Computed values

transition-state theory on rev-vdW-DF2//r2SCAN+rVV10 predicts that pentakis(dimethylamido)tantalum adsorbed on a full inhibitor layer of bis(dimethylamino)dimethylsilane (bound by SiMe2(NMe2)2 + H* → SiC4H12N* + C2H7N; 2.1 per nm²) on a-SiO2 slab with 4.1 surface OH per nm² (slab cell with a surface area of 1.45 nm²) (remark: not checked against measurements; one patch of a glass that a learned potential made; the slab has a lower form; with estimated vibrations) has a log10 of the rate constant of molecular desorption in s⁻¹ (150 °C) of 12.0.